Computed values

compound; symmetry; system; functional; remark; effective mass of electrons [m0]; measured
ScNbO4; Cmmm; -; PBE; -; 0.87; -
GeSi4C5; R3m; on the lattice of SnSi4C5; PBEsol; -; 0.38; -
akimotoite (MgSiO3); No. 148; -2% biaxial strain in the (0001) plane; PBE; -; 0.40; -
Sc2GeSiO7; Cm; -; r²SCAN+rVV10; -; 2.12; -
ordered Ba0.5Ca0.5ZrO3; No. 25; -; PBEsol; -; 0.71; -
SiSSe; No. 156; on the lattice of GeSSe; LDA; -; 0.34; -
HgZn5S6; No. 6; -; LDA; -; 0.14; -
K4NaAgCl6; No. 65; +1.12% shear strain between [010] and [001]; PBE; -; 0.52; -
ordered PbZr0.5Ti0.5O3; No. 123; -; PBE+U; doubtful; 0.91; -
Li2GeMoO6; R-3; -; MS2; doubtful; 1.17; -
CdZnTe2; R3m; -; PBEsol; -; 0.07; -
Ba3ZrHf2O9; No. 123; +1.5% uniaxial strain along [001]; LDA; -; 0.48; -
Cs2SiF6; Fm-3m; -; r²SCAN; -; 0.52; -
ordered Mg0.375Zn0.625O; No. 44; -0.75% biaxial strain in the (010) plane; PBE; -; 0.25; -
Li5PS4Cl2; No. 38; +0.5% biaxial strain in the (001) plane; r²SCAN; -; 1.20; -
ordered Rb0.5Li0.5PbCl3; No. 123; -; PBE; -; 0.30; -
CsS2O6; R-3m; -; PBE; -; 0.26; -
ordered Sn0.5Si0.5C; No. 156; +2.4% biaxial strain in the (0001) plane, other dimensions held; RPBE; -; 0.39; -
3R-MoS2; -; -; PBE+D3(BJ); -; 0.62; MoS2 (P63/mmc): electron mass = 0.85 m_e (approximate, electron-doped surface layer, density of order 1e13 cm-2, ARPES)
ordered Cd0.5Mg0.5WO4; No. 3; -; PBE; doubtful; 2.38; -
InGa3Al2N6; No. 6; -1% uniaxial strain along [010]; r²SCAN; -; 0.20; -
WS2; -; sheet; PBE; doubtful; 0.31; -
α-SnCN2H5I3; Amm2; -1.5% uniaxial strain along [010]; r²SCAN; -; 0.24; -
Ba3Sn2; P43212; -1.5% uniaxial strain along [001]; r²SCAN; doubtful: the k-points may have missed a band edge, or a crossing of bands; 1.23; -
gamma-CuBr; -; +2% biaxial strain in the (111) plane; PBE; -; 0.12; unstrained CuBr (zinc blende, F-43m): electron mass = 0.21 m_e
ZrHf3O8; P2/m; -; r²SCAN; doubtful; 0.96; -
PAsO4; No. 62; -0.8% biaxial strain in the (001) plane; r²SCAN+rVV10; doubtful; 1.20; -
La2ScAlO6; No. 87; -; PBEsol; -; 0.67; -
B6Sb; No. 166; -; r²SCAN; -; 0.21; -
CsCuO; I4/mmm; -; mBJ; -; 0.43; -
AlF3; Pm-3m; +2% biaxial strain in the (001) plane, other dimensions held; LDA; -; 0.55; -
Sc2PbHfO6; R-3; at 3 GPa; PBE; doubtful; 0.78; -